Calculated properties

## glassy Ga2O3, Ga atom (bonded to 5 O; 2.67 Å from the defect) at interstitial H (charge +1; as a hydroxyl; nearest metals Ga at 2.4 Å, Ga at 2.4 Å, Ga at 2.6 Å, Ga at 2.7 Å and Ga at 3.4 Å)
HSE06 on r²SCAN geometries results
remark: such values missed their lab check; a learned potential made the glass
NQCC C_Q for Ga-71: -13.9 MHz

## lone Hf adatom at a square-microfaceted A step on Re(0001)
transition-state theory on PBEsol with r²SCAN+rVV10's prefactor results
remark: the same calculation in r2SCAN+rVV10 missed its lab check on barriers; only a scale, as the barrier is under 3 kT
terrace hopping rate per path at 250 °C: 7.6e+10 s⁻¹
terrace hopping rate per path at 400 °C: 1.5e+11 s⁻¹

## hydroxylated α-cristobalite SiO2(101) (4.9 OH/nm², single silanols), etch step (*O)SnF3 + H2O(g) → *OH + SnF3(OH)(g) (H2O breaking the last Sn-O back bond; once the site has reacted with 2 HF; Sn in place of the reacting Si atom; the site also has a dative bond to *OH), simulation cell of 1.63 nm²
r²SCAN+rVV10 results
position of the slab's highest filled level prior to reaction, with the vacuum level set to zero: -8.69 eV
E_LUMO (slab, before reaction, vs. vacuum): -3.07 eV

## Co(CO)3(NO)* → Co(CO)3* + NO* on I-precovered (4.3 nm⁻²) Co/Si-terminated CoSi(100), in-plane cell area 1.17 nm²
rev-vdW-DF2 results
remark: this method missed its lab check on clean surfaces' barriers; any barrier to entering the layer is left out
transition-state energy referenced to the vapor-phase reactant: -1.19 eV

## V_O–H complex near the o-HfO2(100)/a-SiO2 interface, offset 0.3 Å from interface no. 1 toward the interior of the orthorhombic HfO2
TASK results
remark: one site in one model; the passivant doesn't stay bonded at the defect; its depth differs with its charge; the same calculation in HSE06 missed its lab check
position of the +3/+1 level above the valence-band top of orthorhombic HfO2: 2.84 eV

## amorphous phase of In-Ga-Zn-O with 1:4:1 cation stoichiometry, hydroxyl's H at interstitial H (charge +1)
r²SCAN results
remark: such values missed their lab check, which had only other elements; a learned potential made the glass; some sites include a lasting rearrangement of the glass
site-averaged ²H NMR quadrupolar coupling magnitude C_Q (6 sites whose oxygen is bonded to 1 indium and 1 gallium neighbours): 0.251 MHz
site-averaged ²H NMR quadrupolar coupling magnitude C_Q (3 sites whose oxygen is bonded to 1 indium and 2 gallium neighbours): 0.189 MHz
size of the quadrupole coupling C_Q of ²H (mean over the 4 sites where its O is bonded to 1 In, 1 Ga and 1 Zn): 0.244 MHz

## monoclinic InGaZnO4 [No. 10], Re_Ga defect, Ga and Zn ordered in rows, charge +1, spin 3/2, about C1 symmetry, nucleus: In with 6 O at 2.13 to 2.25 Å, 3.7 Å from the atom with the most spin
DD-PBE0 on HSE06 geometries results
net unpaired spin inside the atomic Voronoi polyhedron: 0.005 electrons

## 3C-SiC, B_C defect, net magnetization 2 μB (q = +1), 1 μB (q = 0)
HISS results
remark: this method missed its lab check
trap level E_t − E_v (+/0): 0.33 eV
trap depth E_c − E_t (+/0): 2.42 eV

## hexagonal ZrB2 [No. 191], diffusion of interstitial Mg
r²SCAN results
remark: not checked against measurements
migration energy in the (001) plane: 2.53 eV
activation energy for migration in three dimensions: 3.22 eV
energy of the true interstitial relative to the lowest-energy configuration, in which it occupies a host site: 1.93 eV
migration barrier for purely interstitial diffusion, without occupying a host lattice site: 0.60 eV

## gaseous SiMe(vinyl), name: methyl(vinyl)silicon
G0W0@ωB97X-D3(BJ)//ωB97X-D3(BJ) results
remark: not checked against measurements
binding energy of occupied level 9 counted down from the HOMO, degenerate levels counted once: 22.5 eV
binding energy of occupied level 10 counted down from the HOMO, degenerate levels counted once: 24.4 eV

## MFM capacitor at 0 V (ferroelectric: Pca21 Hf0.5Zr0.5O2 (001), both electrodes: Si-terminated CoSi2 (001)), 10 cation planes across the film, ordered alloy configuration, misfit taken up by straining the fluorite-type CoSi2, abrupt single-domain approximation, P measured from cubic fluorite
TASK on r²SCAN+rVV10 geometries results
remark: not checked against measurements; the electrode is strained by up to 5.1%
E_z in the film (+z along the out-of-plane polarization): 0.2 MV/cm

## amorphous In-Ga-Zn oxide (In:Ga:Zn = 1:1:2), Zn atom (bonded to 4 O; 3.32 Å from the defect) at an O vacancy with one H 3.7 Å away (charge -1; as H on metal; the missing O was bonded to 2 Ga and 1 Zn; the metals nearest to the vacant site are Zn at 1.4 Å, In at 1.9 Å, Zn at 2.3 Å, Ga at 3.0 Å and Zn at 3.3 Å)
r²SCAN results
remark: not checked against measurements; a learned potential made the glass; metals trap two of the electrons, and in HSE06 such forms are almost never as stable as charge +1; without the cell's charged background, about 0.2 eV higher per unit of positive charge; with the core hole its sign may differ
Zn 1s binding energy shift without final-state effects, relative to the Zn average in the defect-free film: -0.12 eV
initial-state chemical shift of the Zn 1s XPS binding energy from the same atom's defect-free value: -0.03 eV

## wurtzite GaN [No. 186], (S_N + F_N) complex, lowest-energy structure taken separately for each charge
HSE06 results
remark: not checked against measurements
charge-state +1 relaxation volume, Fermi level pinned to the valence band edge: 18.6 Å^3
relaxation volume (charge state +1, electron reservoir at the CBM): 24.7 Å^3
gradient of formation energy against tensile biaxial strain, (001) plane, charge +1, p-type limit (E_F at VBM): -321 meV/%
rate of change of the formation energy with uniaxial-stress tensile strain along [100], q = +1, Fermi energy at the valence band edge, lowest value over orientations: -177 meV/%
maximum strain derivative of the defect formation energy over orientations, uniaxial tension along [100], charge state +1, Fermi level at the VBM: -17 meV/%

## RhCl(CO)2 + HBr → RhHBrCl(CO)2 (gas phase, oxidative addition)
ωB97X-D3(BJ) results
Hirshfeld partial charge on the Rh atom of the first reactant: 0.27 e
length of the reacting Br–H bond in the second reactant: 1.42 angstrom
Mayer bond order of the reacting Br-H bond in the second reactant: 0.99
Hirshfeld partial charge on the Br atom of the second reactant: -0.10 e

## single Sc atom inserted into an organosilicate glass network (SiCOH) with a 2:3 ratio of methyl groups to Si atoms, defect charge +1, ensemble average over cells
r²SCAN results
remark: the glass is a bond-switching model; charge or spin leaves the guest in some cells; an electronic state is unsure; a saddle is unconfirmed
Bader charge of scandium (Sc) at the saddle point of the diffusion hop: 1.76 e
total spin moment at the transition state (TS) of the hop: 0.0 μ_B
distance between Sc and the closest neighboring atom in the activated state of migration: 1.86 angstrom
network deformation energy of the glass in the activated state of the diffusion hop: 7.95 eV

## S-substituted polar orthorhombic HfO2 (Pca2_1) with S on 6.25% of the anion sites, zero stress, Hf32O60S4 supercell, homogeneous switching via Pbcm with O atoms crossing the cation planes
r²SCAN results
remark: not checked against measurements
switching barrier E_b: 98.7 meV per formula unit
energy difference between the reversed and initial states at fixed dopant positions: -0.1 meV per formula unit
P_s along c (ΔP/2): 56.5 μC/cm²

## polar orthorhombic (Pca21) ZrO2 with Sn on 6.25% of the cation sites, (001) film at +2% biaxial strain, one quasi-random Zr30Sn2O64 cell, uniform polarization reversal through the tetragonal structure
r²SCAN+rVV10 results
remark: the band's highest image may be no saddle; the tetragonal structure is no minimum here, so the path may pass by others
volume per cation site at the transition state: 34.99 Å^3
computed band gap (at the transition state): 4.47 eV

## protonolysis reaction Ta(NH2)F4(g) + NH3(g) → Ta(NH2)2F3(g) + HF(g)
collision-limit rate theory on ωB97M-V//ωB97X-D3(BJ) results
remark: this method missed its lab check on rates; no saddle was found, and the real rate may be far lower
upper limit to log10 of the reaction efficiency k/k_coll at 100 °C (high-pressure limit): -10.6
upper limit to log10 of the reaction efficiency k/k_coll at 200 °C (high-pressure limit): -8.4
upper limit to log10 of the reaction efficiency k/k_coll at 300 °C (high-pressure limit): -6.9
upper limit to log10 of the reaction efficiency k/k_coll at 400 °C (high-pressure limit): -5.9

## the gas-phase protolysis ReCl5 + HCOOH → Re(HCOO)Cl4 + HCl
ωB97X-D3(BJ) results
Re–O internuclear separation for the new bond in the first-listed product: 2.11 angstrom
Mayer bond order of the first product's new rhenium–oxygen bond: 1.15
Hirshfeld stockholder charge on the first product's rhenium atom: 0.50 e
d(H–Cl) of the new bond in the second product: 1.28 angstrom
Mayer's bond order for the new hydrogen-chlorine bond in the second-listed product: 0.99

## O occupying an interstitial site under the N-terminated (10-11) surface of epsilon-TaN, oxygen overlayer of 4.8 atoms/nm² (4 per cell), most loosely bound atom at its most stable interstitial site within a depth of 2.15 Å, others left adsorbed
rev-vdW-DF2 results
remark: metastable, as a structure with another adatom moved lies lower
maximum host-atom displacement induced by all O atoms in the cell: 0.14 angstrom
total strain energy of the substrate in the simulation cell, arising from all its O atoms: 0.84 eV

## cubic GaAl3P4 [No. 215], B_i defect, alloy with an ordered atomic arrangement
DD-RSH-CAM results
remark: a lower state may be missing; a charge may not be stable; this method missed its lab check
trap level E_t − E_v (+/0): 1.84 eV
trap depth E_c − E_t (+/0): 0.62 eV
trap level E_t − E_v (0/−): 1.93 eV
trap depth E_c − E_t (0/−): 0.53 eV

## V_N near the Si3N4/Al0.25Ga0.75N interface on the polar faces of Al0.25Ga0.75N, 1.2 Å inside a-Si3N4, from interface 1, the metal face (0001) of Al0.25Ga0.75N against Si3N4
r²SCAN results
remark: one site in one model; the same calculation in HSE06 missed its lab check
thermodynamic charge-state transition energy (+1/0) from the valence band top of Al0.25Ga0.75N: 2.34 eV
thermodynamic charge-state transition energy (0/-1) from the valence band top of Al0.25Ga0.75N: 2.56 eV

## gaseous PCl4, name: phosphorus tetrachloride
binary-encounter-Bethe (BEB) theory on Hartree-Fock orbitals with an ωB97M-V threshold results
remark: this method missed its lab check
peak total electron-impact ionisation cross-section: 14.8 Å²

## amorphous In-Ga-Zn oxide (In:Ga:Zn = 3:1:1), In atom (neighbours O at 2.02, 2.03, 2.12, 2.15 and 2.44 Å; nearest metal In at 3.17 Å; 4.7 Å from the defect) at an O vacancy holding one H (charge 0; as H on metal; the missing O was bonded to 2 In and 2 Zn; nearest metals Zn at 1.8 Å, In at 2.1 Å, Zn at 2.5 Å, In at 2.5 Å and Zn at 3.7 Å)
LAK on r²SCAN geometries results
remark: not checked against measurements; a learned potential made the glass; it may ionize in a larger cell; the isotropic part lacks core polarization; this form is never the stable one in HSE06
¹¹⁵In isotropic hyperfine coupling constant: 100 MHz
¹¹⁵In A-tensor principal value (smallest by absolute value): 96.0 MHz
¹¹⁵In hyperfine interaction along the principal axis of second-strongest coupling: 97.0 MHz
¹¹⁵In hyperfine coupling tensor principal component (largest in magnitude): 108 MHz